According to PBE, a neutral Pb vacancy in PbTiO2S (space group P4mm) (30-atom cell) has an avg. 1NN radial relaxation around the defect (+ outward, − inward) of 0.159 Å and a largest displacement magnitude among host-lattice atoms of 0.188 Å. At the PBEsol level, hexagonal La2O3 shows a lattice parameter a of 3.906 Å, a c-axis length of 6.040 Å, a volumetric mass density of 6.779 g/cm³, an average distance from each atom to its closest neighbor of 2.419 Å and a minimum nearest-neighbour distance of 2.349 Å. Experimentally, it has a = 3.94, c = 6.13 Å (hexagonal) and a density of 6.51 g/cm³ (approximate). According to PBE, L10 AgAu (space group P4/mmm) has a volume of 17.9 Å^3/atom. According to PBEsol, Sr2TiNbO6 (space group I4/m) has a density of states within about 0.4 eV of the Fermi energy of 0.208 states/eV per atom.